Computed values

Cl/InP(110) with 1.4 Cl atoms nm⁻² adsorbed on the originally clean surface, surface area of 1.47 nm² per cell
functional: r²SCAN+rVV10
remark: a rebuilt layer, which a real surface needn't reach; from a provisional projection
mean ICOHP per Cl–In bond, added Cl with 2 In neighbours: -3.46 eV
⟨ICOBI⟩(Cl–In), added Cl, CN_In = 2: 0.51